Computed values

Sr5Ga2Sn5 in C2/m was studied in r2SCAN meta-GGA, where its nearest-neighbour bond length d(Ga–Sn) equals 2.64 Å, its nearest-neighbour Sn–Sn distance equals 3.22 Å, its nearest-neighbour bond length d(Sr–Ga) equals 3.40 Å and its nearest-neighbour bond length d(Sr–Sn) equals 3.44 Å.